First-principles data

formula, space group, method, calculated VBM–CBM gap [eV]
Cs3SiS3, C2/m, r²SCAN+rVV10, 2.83